{"compound": "Au5GeSb4", "space_group": "No. 139", "method": "r2SCAN", "Bader volume averaged over Au sites [Å3]": 23.7, "Bader volume averaged over Ge sites [Å3]": 18.0, "Bader volume averaged over Sb sites [Å3]": 22.1}
{"compound": "Mo2Mn3Si", "space_group": "P63/mmc", "method": "r2SCAN", "free-carrier plasma frequency [eV]": 2.11, "√⟨v_F²⟩ [×10⁵ m/s]": 1.78, "ρ·λ [×10⁻¹⁶ Ω m²]": 21.4, "plasma frequency along the direction where it is lowest [eV]": 1.77, "largest principal plasma frequency [eV]": 2.66, "figure of merit ρλ along the optimal transport axis [×10⁻¹⁶ Ω m²]": 14.3}
{"compound": "BaInGeF", "space_group": "No. 129", "method": "r2SCAN+rVV10", "unscreened intraband plasma energy [eV]": 2.44, "lowest unscreened intraband plasma energy over electric-field directions [eV]": 0.11, "ħω of the lowest plasmon [eV]": 0.85, "optical transparency window width ΔE above the plasmon [eV]": 0.68, "fraction of incident sunlight absorbed by an opaque specimen [%]": 60, "VLT (10 nm film) [%]": 23}
{"compound": "KPaS2", "space_group": "No. 166", "method": "r2SCAN+rVV10", "ε2^inter(3 eV)": 0.76, "ε2^inter(5 eV)": 6.4}
{"compound": "Y2Ir7B3", "space_group": "No. 191", "method": "r2SCAN", "atomic volume [Å³/atom]": 14}
{"compound": "CsK2Au3P2", "space_group": "No. 166", "method": "r2SCAN+rVV10", "Au–P nearest-neighbor distance [angstrom]": 2.40, "K–P nearest-neighbor distance [angstrom]": 3.29, "Cs–Au nearest-neighbor distance [angstrom]": 3.77}
{"compound": "PbYSbI2", "space_group": "P3m1", "method": "HSE06", "calculated Eg^dir [eV]": 2.38, "calculated SOC-corrected band gap [eV]": 1.38, "calculated direct band gap with SOC [eV]": 1.66}
{"compound": "HfPd6Sb", "space_group": "No. 123", "method": "r2SCAN", "free-carrier plasma frequency [eV]": 3.43, "√⟨v_F²⟩ [×10⁵ m/s]": 3.88, "ρ·λ [×10⁻¹⁶ Ω m²]": 18.1, "plasma frequency along the direction where it is lowest [eV]": 2.63, "largest principal plasma frequency [eV]": 3.77, "figure of merit ρλ along the optimal transport axis [×10⁻¹⁶ Ω m²]": 15.4}
{"compound": "SrSeF6", "space_group": "Fm-3m", "method": "r2SCAN shifted to the HSE06 gap", "static refractive index n(0)": 1.50, "optical dielectric constant": 2.26, "real part of the complex refractive index at 589 nm": 1.53, "Abbe coefficient": 31, "direct optical absorption onset E_onset at 1 μm⁻¹ [eV]": 5.94, "calculated E_onset − Eg [eV]": 0.00}
{"compound": "KPrSiSe4", "space_group": "P21", "method": "r2SCAN+rVV10 shifted to the HSE06 gap", "remark": "4f levels left out", "direct optical absorption onset E_onset at 1 μm⁻¹ [eV]": 3.21, "calculated E_onset − Eg [eV]": 0.28, "direct optical absorption onset E_onset at 10 μm⁻¹ [eV]": 3.68, "absorption coefficient at 589 nm from direct transitions [per μm]": 0.00, "limiting efficiency of a 0.5-micrometre-thick solar cell based on the direct absorption spectrum [%]": 2.7}
{"compound": "Ag4TeO5", "space_group": "No. 15", "method": "r2SCAN", "Ag 4d orbital occupancy per atom": 9.9, "Ag 4d-band center vs. VBM (occupied states) [eV]": -2.34, "Te 5s orbital occupancy per atom": 0.7, "Te 5s-band center vs. VBM (occupied states) [eV]": -10.42, "Te 5p orbital occupancy per atom": 1.3, "Te 5p-band center vs. VBM (occupied states) [eV]": -6.32}
{"compound": "Ba4SnP4", "space_group": "No. 137", "method": "r2SCAN+rVV10 shifted to the HSE06 gap", "static refractive index n(0)": 2.82, "optical dielectric constant": 7.95, "real part of the complex refractive index at 589 nm": 3.21, "long-wavelength birefringence": 0.025, "optical anisotropy Δn (589 nm)": 0.005, "direct optical absorption onset E_onset at 1 μm⁻¹ [eV]": 1.43}
{"compound": "C28H30N4O2S2", "space_group": "No. 2", "method": "r2SCAN+rVV10", "atomic volume [Å³/atom]": 9}
{"compound": "Ba6Au5", "space_group": "No. 71", "method": "r2SCAN", "width of the energy range where the principal components of Re ε differ in sign [eV]": 0.00, "average interband contribution to Im(ε) in the 800–2500 nm range": 21}
{"compound": "CrFe3Pd12", "space_group": "No. 123", "method": "r2SCAN", "E_form [eV/atom]": -0.1}
{"compound": "Y6CuTe2", "space_group": "No. 189", "method": "r2SCAN+rVV10", "net magnetization [T]": 0.042, "spin polarization at the Fermi level [%]": 4}
{"compound": "NaSiH3", "space_group": "No. 62", "method": "r2SCAN", "Si 3p orbital occupancy per atom": 2.9, "Si 3p-band center vs. VBM (occupied states) [eV]": -3.19, "H 1s orbital occupancy per atom": 1.2, "H 1s-band center vs. VBM (occupied states) [eV]": -5.21}
{"compound": "Ca2PF", "space_group": "No. 59", "method": "r2SCAN", "Bader volume averaged over Ca sites [Å3]": 14.0, "Bader volume averaged over P sites [Å3]": 40.6, "Bader volume averaged over F sites [Å3]": 16.3}
{"compound": "Pt9AuAl2", "space_group": "No. 123", "method": "r2SCAN", "Bader volume averaged over Pt sites [Å3]": 17.3, "Bader volume averaged over Au sites [Å3]": 15.8, "Bader volume averaged over Al sites [Å3]": 5.0}
{"compound": "EuHfGe2O7", "space_group": "C2", "method": "r2SCAN", "PDOS(EF) of europium 5d orbitals per eV per atom of Eu": 0.005, "PDOS(EF) of europium 4f orbitals per eV per atom of Eu": 1.45, "PDOS(EF) of hafnium 5d orbitals per eV per atom of Hf": 0.007, "PDOS(EF) of germanium 4s orbitals per eV per atom of Ge": 0.002, "PDOS(EF) of germanium 4p orbitals per eV per atom of Ge": 0.001, "PDOS(EF) of oxygen 2p orbitals per eV per atom of O": 0.002}
{"compound": "La2Fe2Ge2C", "space_group": "No. 12", "method": "r2SCAN", "ρλ along the worst axis [×10⁻¹⁶ Ω m²]": 188}
{"compound": "Sc6Zn3Ga", "space_group": "No. 11", "method": "r2SCAN", "principal EFG component Vzz at the Ga site [×10²¹ V/m²]": 2.18, "electric field gradient asymmetry η at the gallium nucleus": 0.66, "abs(CQ) for Ga [MHz]": 9.01, "max. NQR freq. (Ga) [MHz]": 4.81}
{"compound": "Au5Zn3", "space_group": "No. 71", "method": "r2SCAN", "electronic density of states N(EF) with SO coupling [per eV per atom]": 0.28}
{"compound": "C6H21BN3P", "space_group": "No. 9", "method": "r2SCAN+rVV10", "compression modulus [GPa]": 10}